Calculated properties

Q: What does r2SCAN meta-GGA give for Sr3Ir2In3 (C2/m)?
A: The plasma frequency is 3.21 eV, the rms Fermi velocity is 5.14 ×10⁵ m/s, the resistivity times mean free path is 26.2 ×10⁻¹⁶ Ω m², the lowest plasma frequency is 1.94 eV, the highest plasma frequency is 3.95 eV and the resistivity times mean free path along best axis is 16.8 ×10⁻¹⁶ Ω m².

Task: estimate the r2SCAN meta-GGA result for Mg3Rh2In7 (C2/c).
Answer: plasma frequency 3.25 eV, rms Fermi velocity 5.43 ×10⁵ m/s, resistivity times mean free path 26.9 ×10⁻¹⁶ Ω m², lowest plasma frequency 2.79 eV, highest plasma frequency 3.61 eV and resistivity times mean free path along best axis 23.0 ×10⁻¹⁶ Ω m²

Q: What does r2SCAN meta-GGA give for BaZnGa (P-1)?
A: The plasma frequency is 2.12 eV, the rms Fermi velocity is 3.59 ×10⁵ m/s, the resistivity times mean free path is 42.6 ×10⁻¹⁶ Ω m², the lowest plasma frequency is 1.82 eV, the highest plasma frequency is 2.42 eV and the resistivity times mean free path along best axis is 33.5 ×10⁻¹⁶ Ω m².

Q: What does r2SCAN meta-GGA give for Sc2Cu2Ga3 (Cmcm)?
A: The plasma frequency is 3.18 eV, the rms Fermi velocity is 3.64 ×10⁵ m/s, the resistivity times mean free path is 19.6 ×10⁻¹⁶ Ω m², the lowest plasma frequency is 2.78 eV, the highest plasma frequency is 3.72 eV and the resistivity times mean free path along best axis is 15.0 ×10⁻¹⁶ Ω m².

Task: estimate the r2SCAN meta-GGA result for YMg2Pt4Al (R-3m).
Answer: plasma frequency 5.39 eV, rms Fermi velocity 7.23 ×10⁵ m/s, resistivity times mean free path 13.3 ×10⁻¹⁶ Ω m², lowest plasma frequency 4.44 eV, highest plasma frequency 5.81 eV and resistivity times mean free path along best axis 11.7 ×10⁻¹⁶ Ω m²

Q: What does r2SCAN meta-GGA give for Ca2AgSn2 (P4/mbm)?
A: The plasma frequency is 3.53 eV, the rms Fermi velocity is 6.37 ×10⁵ m/s, the resistivity times mean free path is 28.7 ×10⁻¹⁶ Ω m², the lowest plasma frequency is 1.82 eV, the highest plasma frequency is 4.13 eV and the resistivity times mean free path along best axis is 22.3 ×10⁻¹⁶ Ω m².

Task: estimate the r2SCAN meta-GGA result for K6InO4 (P63mc).
Answer: plasma frequency 1.35 eV, rms Fermi velocity 4.42 ×10⁵ m/s, resistivity times mean free path 126 ×10⁻¹⁶ Ω m², lowest plasma frequency 0.50 eV, highest plasma frequency 2.23 eV and resistivity times mean free path along best axis 48.0 ×10⁻¹⁶ Ω m²

Q: What does r2SCAN meta-GGA give for CrZn2Al8 (C2/m)?
A: The plasma frequency is 6.28 eV, the rms Fermi velocity is 8.17 ×10⁵ m/s, the resistivity times mean free path is 11.0 ×10⁻¹⁶ Ω m², the lowest plasma frequency is 5.56 eV, the highest plasma frequency is 6.70 eV and the resistivity times mean free path along best axis is 9.91 ×10⁻¹⁶ Ω m².

Q: What does r2SCAN meta-GGA give for HfAgIn (Pmmn)?
A: The plasma frequency is 4.18 eV, the rms Fermi velocity is 4.76 ×10⁵ m/s, the resistivity times mean free path is 14.4 ×10⁻¹⁶ Ω m², the lowest plasma frequency is 3.54 eV, the highest plasma frequency is 4.50 eV and the resistivity times mean free path along best axis is 12.2 ×10⁻¹⁶ Ω m².

Task: estimate the r2SCAN meta-GGA result for Sr2CaSi6 (P6/mmm).
Answer: plasma frequency 5.43 eV, rms Fermi velocity 6.63 ×10⁵ m/s, resistivity times mean free path 11.9 ×10⁻¹⁶ Ω m², lowest plasma frequency 3.12 eV, highest plasma frequency 6.28 eV and resistivity times mean free path along best axis 9.03 ×10⁻¹⁶ Ω m²

Q: What does r2SCAN meta-GGA give for Hf2Mn3Ge (R-3m)?
A: The plasma frequency is 3.12 eV, the rms Fermi velocity is 2.82 ×10⁵ m/s, the resistivity times mean free path is 15.7 ×10⁻¹⁶ Ω m², the lowest plasma frequency is 3.02 eV, the highest plasma frequency is 3.32 eV and the resistivity times mean free path along best axis is 14.9 ×10⁻¹⁶ Ω m².

Q: What does r2SCAN meta-GGA give for TiNiRhIn (F-43m)?
A: The plasma frequency is 1.48 eV, the rms Fermi velocity is 1.86 ×10⁵ m/s and the resistivity times mean free path is 45.5 ×10⁻¹⁶ Ω m².